r2SCAN meta-GGA predicts that a C dangling bond (backed by three Si, a C adatom over a second-layer C) with N in place of the C near the interface of SiO2 on the polar faces of 4H-SiC (0.4 Å into a-SiO2 from interface 1 (a-SiO2 on Si-face (0001) 4H-SiC)) (remark: one site in one model; shallow levels aren't counted; includes a wider rearrangement of the stack) has a stable charge with the Fermi level at the VBM of 4H-SiC of 2 e and a stable charge with the Fermi level at the CBM of 4H-SiC of -1 e.